First-principles data

Q: What does DFT-r2SCAN give for BaCoTe3 [P21/m]?
A: The formation energy is -0.89 eV/atom.

Q: What does DFT-r2SCAN give for CoGa$_6$O [P$\bar{4}$]?
A: The formation energy is -0.42 eV/atom.